rev-vdW-DF2 with spin-orbit coupling run on 5-layer stack of BN in Ab Ba Ac Ca Ac stacking, sites lettered from the bottom, anions in capitals (remark: not checked against measurements) finished: valence band maximum relative to the vacuum above (at 0.95 of the way from Γ to K) = -5.897 eV, share of the valence band maximum on layer 1 from the bottom = 63 %, share of the valence band maximum on layer 2 from the bottom = 37 %, share of the valence band maximum on layer 3 from the bottom = 0.00 %, share of the valence band maximum on layer 4 from the bottom = 0.00 %, share of the valence band maximum on layer 5 from the bottom = 0.00 %
optB86b-vdW run on 4-layer stack of H-MoTe2 in AbA BaB AcA CaC stacking, sites lettered from the bottom, anions in capitals (remark: not checked against measurements) finished: valence band maximum relative to the vacuum above = -4.975 eV, conduction band minimum relative to the vacuum above = -4.150 eV
LDA run on a stack of MoS2, WS2 and WS2 (bottom to top) in AbA BaB CbC stacking, sites lettered from the bottom, anions in capitals, strained to a common lattice (remark: not checked against measurements) finished: valence band maximum relative to the vacuum above = -5.316 eV, conduction band minimum relative to the vacuum above = -4.299 eV
LDA run on a bilayer of MoSSe (Se-Mo-S from the bottom) on MoSe2 in AbA CaC stacking, sites lettered from the bottom, anions in capitals, strained to a common lattice (remark: not checked against measurements) finished: valence band maximum relative to the vacuum above = -5.998 eV, conduction band minimum relative to the vacuum above = -4.819 eV
HSE06 on r2SCAN+rVV10 geometries run on 5 ML film of MoSe2 with layer sequence (AbA)(BcB)(CaC)(AbA)(BcB), sites lettered from the bottom, anions in capitals (remark: not checked against measurements) finished: valence band maximum relative to the vacuum above (at Γ) = -5.500 eV, share of the valence band maximum on layer 1 from the bottom = 1 %, share of the valence band maximum on layer 2 from the bottom = 8 %, share of the valence band maximum on layer 3 from the bottom = 30 %, share of the valence band maximum on layer 4 from the bottom = 46 %, share of the valence band maximum on layer 5 from the bottom = 16 %
HSE06 on r2SCAN+rVV10 geometries run on 5-layer stack of WSe2 in AbA CaC BcB CaC AbA stacking, sites lettered from the bottom, anions in capitals (remark: not checked against measurements) finished: valence band maximum relative to the vacuum above (at Γ) = -5.294 eV, share of the valence band maximum on layer 1 from the bottom = 8 %, share of the valence band maximum on layer 2 from the bottom = 26 %, share of the valence band maximum on layer 3 from the bottom = 32 %, share of the valence band maximum on layer 4 from the bottom = 26 %, share of the valence band maximum on layer 5 from the bottom = 8 %
LDA run on 5-layer stack of MoS2 in AbA CaC AbA BaB AcA stacking, sites lettered from the bottom, anions in capitals (remark: not checked against measurements) finished: valence band maximum relative to the vacuum above = -5.520 eV, conduction band minimum relative to the vacuum above = -4.714 eV
r2SCAN+rVV10 run on single layer of SnS-type GeS, at -2% strain along the zigzag axis with the other axis held, relaxed from a polar start (remark: not checked against measurements) finished: valence band maximum relative to the vacuum above (at Γ) = -5.326 eV, conduction band minimum relative to the vacuum above (at Γ) = -3.465 eV
LDA run on bilayer SnSe2 stacked AbC AcB with one layer rotated in plane by 180°, under a vertical pressure of 8 GPa, sites lettered from the bottom, anions in capitals (remark: not checked against measurements) finished: valence band maximum relative to the vacuum above = -5.678 eV, conduction band minimum relative to the vacuum above = -5.400 eV
r²SCAN run on In2S3 monolayer in the α-In2Se3 structural family, at +1% biaxial strain, relaxed from a polar start, fourfold metal below and sixfold above (remark: not checked against measurements) finished: valence band maximum relative to the vacuum above = -7.442 eV, conduction band minimum relative to the vacuum above = -5.876 eV
rev-vdW-DF2 with spin-orbit coupling run on monolayer InSe on a polar monolayer of α-In2Se3, 1×1 on 1×1 cells, the polar layer strained to fit, the polar layer's dipole towards InSe, which lies on its fourfold side (remark: not checked against measurements) finished: valence band maximum relative to the vacuum above (at Γ) = -5.230 eV, share of the valence band maximum on layer 1 from the bottom = 100 %, share of the valence band maximum on layer 2 from the bottom = 0.00 %, conduction band minimum relative to the vacuum above (at Γ) = -4.859 eV, share of the conduction band minimum on layer 1 from the bottom = 40 %, share of the conduction band minimum on layer 2 from the bottom = 60 %
LDA run on bilayer of WSSe (S-W-Se from the bottom) on MoSSe (Se-Mo-S from the bottom) in AbA CbC stacking, sites lettered from the bottom, anions in capitals, strained to a common lattice (remark: not checked against measurements) finished: valence band maximum relative to the vacuum above = -4.719 eV, conduction band minimum relative to the vacuum above = -3.833 eV
rev-vdW-DF2 run on antiparallel bilayer of MgCl2 on H-MoTe2 in AbA CbA stacking, sites lettered from the bottom, anions in capitals, strained to a common lattice (remark: not checked against measurements) finished: valence band maximum relative to the vacuum above = -4.941 eV, conduction band minimum relative to the vacuum above = -3.881 eV
rev-vdW-DF2 with spin-orbit coupling run on 5-layer stack of WS2 in AbA CaC AbA CaC AcA stacking, sites lettered from the bottom, anions in capitals (remark: not checked against measurements) finished: valence band maximum relative to the vacuum above (at Γ) = -5.324 eV, share of the valence band maximum on layer 1 from the bottom = 6 %, share of the valence band maximum on layer 2 from the bottom = 27 %, share of the valence band maximum on layer 3 from the bottom = 42 %, share of the valence band maximum on layer 4 from the bottom = 22 %, share of the valence band maximum on layer 5 from the bottom = 4 %
r2SCAN+rVV10 run on 1L-InSe on polar 1L-Al2Te3 (α-In2Se3 type), 1×1 on 1×1 cells, the polar layer strained to fit, the polar layer's dipole towards InSe, which lies on its fourfold side (remark: not checked against measurements; rough, as the gap is nearly or fully closed) finished: valence band maximum relative to the vacuum above (at 0.26 of the way from Γ to M) = -4.303 eV, share of the valence band maximum on layer 1 from the bottom = 100 %, share of the valence band maximum on layer 2 from the bottom = 0.00 %, conduction band minimum relative to the vacuum above (at Γ) = -4.157 eV, share of the conduction band minimum on layer 1 from the bottom = 7 %, share of the conduction band minimum on layer 2 from the bottom = 93 %
LDA run on bilayer of α-In2Se3 (fourfold side down) in AbBcA CbBaC stacking, sites lettered from the bottom, anions in capitals (remark: not checked against measurements; rough, as the gap is nearly or fully closed; a layer's own planes slip at some shifts, so it may keep its form only by symmetry) finished: valence band maximum relative to the vacuum above = -6.483 eV, conduction band minimum relative to the vacuum above = -6.562 eV
LDA run on H-MoSTe/WSe2 van der Waals bilayer (AbA BaB, upper layer ordered Te-Mo-S from the interface), sites lettered from the bottom, anions in capitals, strained to a common lattice (remark: not checked against measurements) finished: valence band maximum relative to the vacuum above = -6.170 eV, conduction band minimum relative to the vacuum above = -5.239 eV
rev-vdW-DF2 with spin-orbit coupling run on untwisted (0°) InSe bilayer with AbbA BccB interlayer registry, at +1% biaxial strain, sites lettered from the bottom, anions in capitals (remark: not checked against measurements) finished: valence band maximum relative to the vacuum above (at 0.19 of the way from Γ to K) = -5.775 eV, share of the valence band maximum on layer 1 from the bottom = 50 %, share of the valence band maximum on layer 2 from the bottom = 50 %, conduction band minimum relative to the vacuum above (at Γ) = -4.992 eV, share of the conduction band minimum on layer 1 from the bottom = 48 %, share of the conduction band minimum on layer 2 from the bottom = 52 %
HSE06 on r2SCAN+rVV10 geometries run on stack of α-In2Se3-type Ga2Se3 (fourfold side down), α-In2Se3-type Ga2Se3 (fourfold side up) and α-In2Se3-type Ga2Se3 (fourfold side up) (bottom to top) in AbBcA BaCcB CbAaC stacking, sites lettered from the bottom, anions in capitals (remark: not checked against measurements) finished: valence band maximum relative to the vacuum above (at 0.32 of the way from Γ to M) = -3.965 eV, share of the valence band maximum on layer 1 from the bottom = 66 %, share of the valence band maximum on layer 2 from the bottom = 34 %, share of the valence band maximum on layer 3 from the bottom = 0.00 %, conduction band minimum relative to the vacuum above (at Γ) = -3.413 eV, share of the conduction band minimum on layer 1 from the bottom = 0.00 %
HSE06 on r2SCAN+rVV10 geometries run on monolayer MoSe2 capped with two WSe2 layers in an overall AbA BaB AcA registry (lowest layer first), sites lettered from the bottom, anions in capitals, strained to a common lattice (remark: not checked against measurements) finished: valence band maximum relative to the vacuum above (at Γ) = -5.356 eV, share of the valence band maximum on layer 1 from the bottom = 12 %, share of the valence band maximum on layer 2 from the bottom = 59 %, share of the valence band maximum on layer 3 from the bottom = 30 %, conduction band minimum relative to the vacuum above (at K) = -3.825 eV, share of the conduction band minimum on layer 1 from the bottom = 100 %
rev-vdW-DF2 run on parallel bilayer of WSi2N4 on MoSi2N4 in AbBcBbA BcCaCcB stacking, sites lettered from the bottom, anions in capitals, strained to a common lattice (remark: not checked against measurements) finished: valence band maximum relative to the vacuum above = -5.345 eV, conduction band minimum relative to the vacuum above = -3.704 eV
optB86b-vdW run on a bilayer of WSSe (S-W-Se from the bottom) on MoSe2 in AbA CaC stacking, sites lettered from the bottom, anions in capitals, strained to a common lattice (remark: not checked against measurements) finished: valence band maximum relative to the vacuum above = -4.685 eV, conduction band minimum relative to the vacuum above = -3.607 eV
rev-vdW-DF2 with spin-orbit coupling run on single MoS2 sheet placed on a single polar sheet of CuInP2S6, 2×2 on 1×1 cells, the polar layer strained to fit, the polar layer's dipole away from MoS2, which lies on its side without the Cu (remark: not checked against measurements) finished: valence band maximum relative to the vacuum above (at K in the supercell's folded zone) = -6.094 eV, share of the valence band maximum on layer 1 from the bottom = 0.00 %, share of the valence band maximum on layer 2 from the bottom = 100 %, conduction band minimum relative to the vacuum above (at Γ in the supercell's folded zone) = -5.307 eV, share of the conduction band minimum on layer 1 from the bottom = 95 %, share of the conduction band minimum on layer 2 from the bottom = 5 %
rev-vdW-DF2 run on bilayer PtS2 stacked AbC AcB with one layer rotated in plane by 180°, at -4% biaxial strain, sites lettered from the bottom, anions in capitals (remark: not checked against measurements) finished: valence band maximum relative to the vacuum above = -6.010 eV, conduction band minimum relative to the vacuum above = -4.891 eV